Calculated properties

TiOF (0001) (space group R-3m), thickness t = 17.3 Å by DFT-PBEsol => specific surface energy 0.2 J/m²
MnS (space group Fm-3m), (001) surface, 9.9 Å film by DFT (LDA) (remark: not the ground state) => electron work function 4.3 eV
PbCdTe2 (space group R-3m) by DFT-PBEsol (remark: doubtful) => electronic density of states near the Fermi level (within about 0.4 eV) 0.159 states/eV per atom
SrGa2H2 (space group P-3m1), neutral missing Ga atom (v_Ga), cell size N_atoms = 40 by DFT-PBEsol => electronic density of states near the Fermi level (within about 0.4 eV) 0.101 states/eV per atom
TiSi2-type TiGe2 (100), thickness t = 6.2 Å by rev-vdW-DF2 (remark: doubtful: it includes the strain energy of another functional's geometry) => specific surface energy 1.8 J/m²
Ni3GeSi2 (space group Pmmn) by MACE-MPA-0 (machine-learned potential) => compression modulus 163 GPa
B2NP (space group R3m), Ge-on-B substitution (Ge_B) (next to 1 N), substituted fraction x = 1/26 by DFT (LDA) (remark: doubtful: it includes the strain energy of another functional's geometry) => substitutional energy 5.6 eV
AgInSn (11-20) (space group P3m1), thickness t = 8.5 Å by PBE+SOC => calculated VBM–CBM gap 0.0 eV
InCu3O2 (space group R-3m), Mn substituting for Cu, 1 in 12 by DFT-PBE => substitutional energy -0.2 eV
In2AlP3 (space group P3m1) by LAK => calculated largest E_g near the Fermi energy 2.145 eV, calculated gap between the highest occupied and lowest unoccupied levels 2.145 eV
GeSe2 (100) (space group Fdd2), thickness t = 6.9 Å by HSE06@PBE => calculated lowest direct band-gap energy E_dir 1.805 eV [lab value: bulk GeSe2 (P21/c): band gap = 2.5 eV (crystalline)]
epsilon-Fe (10-11), thickness t = 11.2 Å by MEAM (force field) => specific surface energy 2.3 J/m² [lab value: Fe (α (bcc), Im-3m): mean surface energy = 2.2 J/m²]
FeCoSeTe (space group Pmm2), nanosheet, layer count 3 by rev-vdW-DF2 (remark: doubtful) => electron work function 4.0 eV
Mo2Au (space group P-3m1) by EAM (force field) => compression modulus 207 GPa
Y2ScAlN4 (space group R-3m), O-on-N substitution (O_N) (next to 3 Al and 3 Y), substituted fraction x = 1/16 by MACE-MPA-0 (machine-learned potential) => substitutional energy -3.2 eV
Sr2ZnTeO6 (space group Fm-3m) by PBEsol+U => volume 12 A^3/atom
SnC3Si8 (space group Cm) by DFT-PBEsol => electronic density of states near the Fermi level (within about 0.4 eV) 0.151 states/eV per atom
CoNiGeSi (001) (space group P2_1/m), thickness t = 17.8 Å by DFT-PBE => mean nearest-neighbour distance 2.297 Å, film thickness (nucleus to nucleus) 16.62 Å, shortest nearest-neighbor distance 2.256 Å
Al2PSb (11-20) (space group R3m), thickness t = 4.1 Å by PBE+D3 (remark: doubtful: it includes the strain energy of another functional's geometry) => specific surface energy 0.6 J/m²
BiSbSeTe2 (space group C2/m), sheet, 3 layers by DFT (LDA) => calculated lowest direct band-gap energy E_dir 0.279 eV
NaCl-type GdN (001), thickness t = 12.2 Å by DFT (LDA) (remark: doubtful) => electronic density of states near the Fermi level (within about 0.2 eV) 0.033 states/eV per atom, DOS spin polarization near E_F 51.01 %
AlTaO4 (space group C2/m), N-on-O substitution (N_O) (site 1 of 4), substituted fraction x = 1/24 by DFT-r2SCAN => total spin moment m_s of the cell 1 μB, maximum site-projected spin moment 0.595 μB
Mg3SSeTe (space group Imm2), (100) surface, 6.4 Å film by DFT-HSE06 => electron affinity χ 3.0 eV
ZrO2 (100) (space group P4_2/nmc), thickness t = 5.4 Å by DFT (LDA) => electron affinity χ 2.7 eV [lab value: ZrO2 (phase not stated): electron affinity = 2.5 eV]
ZrSnSe4 (space group P2/m) by optB88-vdW => electronic density of states near the Fermi level (within about 0.2 eV) 0.279 states/eV per atom, arithmetic mean of the Voigt and Reuss shear moduli 14.82 GPa, isotropic Young's modulus in the Voigt–Reuss–Hill (VRH) scheme 38.57 GPa, Poisson's ratio (Voigt–Reuss–Hill average) 0.301
Si5Ge2Sn3 (space group R3m), P-on-Si substitution (P_Si) (site 3 of 5), P doping level: 20% by DFT-PBEsol => a 4.159 Å, unit-cell parameter c 49.12 Å, average of the 4 shortest interatomic distances from the doping site 2.412 Å, relative change in mean atomic volume -0.388 %
B2 NiAl (space group Pm-3m), (110) surface, 12.1 Å film by DFT-PBE (remark: doubtful: it includes the strain energy of another functional's geometry) => specific surface energy 1.5 J/m²
Zr4CuHg (101) (space group P4/mmm), thickness t = 12.4 Å by vdW-DF-cx => electronic density of states near the Fermi level (within about 0.2 eV) 1.034 states/eV per atom
α-Si3N4 (space group P31c), Sb-on-Si substitution (Sb_Si) (site 2 of 2), substituted fraction x = 1/12 by DFT (LDA) (remark: doubtful: the moment doesn't fit the electron count, so bands are partly filled on this k-mesh) => total spin moment m_s of the cell 0.833 μB, maximum site-projected spin moment 0.186 μB
beta-MoB (space group Cmcm), (001) surface, 10.7 Å film by DFT-PBEsol => electronic density of states near the Fermi level (within about 0.2 eV) 0.610 states/eV per atom
AlBN2 (010) (space group Pmc2_1), thickness t = 10.0 Å by HSE06@PBE => electron affinity χ 2.8 eV
InAlAs2 (space group Ima2) by DFT-HSE06 => calculated largest E_g near the Fermi energy 1.230 eV, calculated gap between the highest occupied and lowest unoccupied levels 1.230 eV